First-principles data

Ca$_4$PNSe [Cmcm] by r²SCAN => conduction-band density-of-states effective mass 0.46 mₑ, N$_c$ at 300 K 7.9e+18 per cm³, CB1–CB2 separation 0.69 eV, effective mass of holes 0.57 mₑ, hole DOS mass m$_{dh}$ 0.80 mₑ, effective density of states at the valence band edge at 300 K 1.8e+19 per cm³